Simulation summary

The (100) face of Mg₂AgAlS₄ (magnesium silver aluminum sulfide) (No. 121) (11.3 Å thick) was studied in HSE06 hybrid DFT, where its theoretical min. direct gap equals 2.658 eV.
Within DFT (PBEsol), a (110) film of W5As4 (about 14 Å thick, with Bi for the outermost As) is found to have an electronic DOS in a window of about ±0.2 eV centered on the Fermi energy of 0.562 states/eV per atom.
Within r2SCAN meta-GGA, VW₃CN₃ (No. 156) is found to have a length of lattice vector a of 2.851 angstrom and a lattice constant c of 11.23 angstrom.
Within PET-MAD-S 1.6 (machine-learned potential), Rh₂Al₂Ge (rhodium aluminum germanide) (No. 164) is found to have a volume per atom of 15.3 A^3/atom.
Within HSEsol, LaYAl2 (I4/mmm) is found to have a theoretical band gap of 0.00 eV.
The (100) surface of CrFeCo2 (I-4m2) (6.9 Å film) was studied in r2SCAN meta-GGA (remark: doubtful), where its theoretical band gap equals 0.00 eV.
Within rVV10, a 2D slab of CdI2-type VBr₂ (No. 164) (2-layer) (remark: not the ground state) is found to have an E_vac − E_CBM of 3.49 eV.
A 2D slab of ordered WS₁.₅Te₀.₅ (No. 8) (2-layer) was studied in r2SCAN+D3(BJ), where its energy of cleavage equals 0.52 J m-2.
perovskite GdVO₃ was studied in MACE-MPA-0 (machine-learned potential) (remark: not the ground state), where its volume per atom equals 11.9 A^3/atom.
A neutral Se-on-S antisite (site 2 of 2) in W2SSe3 (P3m1) (48-atom cell, from the pure elements) was studied in DFT-LDA (remark: doubtful: it includes the strain energy of another functional's geometry), where its energy of formation equals 0.50 eV.
Phosphorus substituting for sulfur (P_S) (site 1 of 3) in Ba₂TeS₄ (No. 11) (sublattice concentration 1/16) was studied in r2SCAN meta-GGA, where its length of lattice vector a equals 7.223 angstrom, its unit-cell parameter b equals 6.708 angstrom, its lattice constant c equals 9.093 angstrom, its average distance from the dopant site to its nearest neighbor equals 2.414 angstrom and its relative change in volume per atom equals 0.632 %.
Within DFT-LDA, magnesium substituting for scandium (Mg_Sc) in Sc-Ni-Zn compound Sc₂Ni₃Zn (No. 194) (sublattice concentration 1/12) (remark: doubtful: it includes the strain energy of another functional's geometry) is found to have a substitution energy E_sub of 0.62 eV.
Within r2SCAN+rVV10, antimony substituting for silicon (Sb_Si) in Sr₃SiO₅ (No. 130) (sublattice concentration 1/4) is found to have a net μ_spin per cell of 1 μB and a maximum spin magnetic moment on a single atom of 0.245 μB.
Within HSE06 hybrid DFT, the (11-20) surface of Hg3ZnTe4 (R3m) (4.5 Å film) is found to have an E_vac − E_CBM of 3.38 eV.
ZrTi3Te12 (Cm) was studied in r2SCAN+D3(BJ), where its average distance from Zr to its 8 nearest neighbors equals 2.987 angstrom and its average distance from Ti to its 8 nearest neighbors equals 2.920 angstrom.
Within MS-PBEl, the (010) face of Y₂ScN₃ (yttrium scandium nitride) (No. 71) (7.1 Å thick) is found to have an E_vac − E_CBM of 2.56 eV.